{"formula": "Ti2NbGe2", "sg": "P4/mbm", "xc": "r2SCAN+SOC", "formation energy per atom [eV atom⁻¹]": -0.68}
{"formula": "HfTi3SiC2", "sg": "Cmcm", "xc": "r2SCAN", "formation energy per atom [eV atom⁻¹]": -0.91}